Computed values

BaAuAl6 (P4/mmm), neutral Ba_{Al} (5-fold site), 32-atom cell | WC | average DOS within approximately ±0.4 eV of the Fermi level 0.323 states/eV per atom
6R-TaSe2, Cd_{Ta} (site 1 of 2), 1 in 8 | r²SCAN+rVV10 (remark: doubtful: the cells may differ in a second way, such as a distortion that only some of them made, so their differences needn't come from the stated change) | average DOS within approximately ±0.4 eV of the Fermi level 0.448 states/eV per atom
Pd5AuCu2 (I4/mmm), neutral N_{i}, 32-atom cell | HSE06 hybrid DFT | average DOS within approximately ±0.4 eV of the Fermi level 0.546 states/eV per atom
Pt2BiSb (P-6m2), neutral Pt_{i}, 32-atom cell | GGA-PBEsol | average DOS within approximately ±0.4 eV of the Fermi level 0.497 states/eV per atom